Computed values

Formula  Symmetry  System  Functional  Result
CuAl2-type In2Cu  -  strained +4.5% in shear between [001] and [100]  MACE-MPA-0 (machine-learned potential)  energy relative to the unstrained cell 1.593 meV/atom; shear stress 0.565 GPa
Ca3Cu2Zn2P4  P-3m1, no. 164  under uniaxial strain of -1.5% in the [0001] direction  r2SCAN  energy relative to the unstrained cell 1.419 meV/atom; uniaxial stress, positive in tension -1.642 GPa